DFT results

Compound; Space group; Theory; net magnetization [μB per atom]
monoclinic BiRe2O6; C2/c, monoclinic; GGA-PBE; 0.00
inverse perovskite lithium barium fluoride; -; PBE0; 0.00